compound; symmetry; case; functional; volume [Å³ per atom]
Pt5GaP; P4/mmm; -; HSE06; 15.0
TeSe₃O₈; Ama2, orthorhombic; -2% [010] uniaxial strain; SCAN+rVV10; 14.6
SrPtTeO₆; P312, trigonal; -4.5% equibiaxial strain in (0001); r2SCAN; 13.6
TiZrSnS₆; Cm, monoclinic; +0.8% equibiaxial strain in (001); rVV10; 22.7